Within r2SCAN, IrNiW2 (space group Pmm2) ([100] axis strained uniaxially by -1.5%) is found to have a largest W–ligand distance in the first coordination shell of 2.816 angstrom and an avg. transverse strain εT of 0.385 %.
PdPtW (space group Cmcm) (under biaxial strain of +3.6% in the (100) plane) was studied in r2SCAN, where its largest W–ligand distance in the first coordination shell equals 2.848 angstrom and its strain perpendicular to the (100) plane equals -1.879 %.
Al2W (space group Cmcm) was studied in r2SCAN, where its largest W–ligand distance in the first coordination shell equals 3.123 angstrom.
Within r2SCAN+rVV10, WTiMo2Te8 (space group Pmm2) (at 0.5 GPa) is found to have a largest W–ligand distance in the first coordination shell of 2.727 angstrom and a dilatation ΔV/V of -1.532 %.